Calculated properties

pristine α-Al2O3(0001), surface Al atom (bonded to 3 O, and to Co of the adsorbate; 0.4 Å above the adsorbate-free surface's top heavy atom) beside the adsorbed product of the step CCTBA → CO* + C11H10Co2O5* (CCTBA dissociates at its Co-C bond), adsorbed at an areal density of 0.73/nm² by HSE06 ΔSCF on r²SCAN+rVV10 geometries (remark: its lab check passed, but had no case like this; its calibration, in a metal, may not carry over; the product may have lower forms) → core-level Al 2p3/2 binding energy (from the vacuum level of the adsorbate-free surface, calibrated to one measured line) 78.05 eV
AlN(0001), with three F for every four top Al atoms, surface Al atom (bonded to 3 N, and to O of the adsorbate; 1.8 Å below the adsorbate-free surface's top heavy atom) beside intact adsorbed H2O, coverage 1.00 per nm² by HSE06 ΔSCF on r²SCAN+rVV10 geometries (remark: its lab check passed, but had no case like this; the slab has an unscreened polarization field; the slab's own field lowers the top's lines by roughly 0.55 eV against the substrate's; its calibration, in a metal, may not carry over; a bond of the surface opens) → core-level Al 2p3/2 binding energy (from the vacuum level of the adsorbate-free surface, calibrated to one measured line) 80.36 eV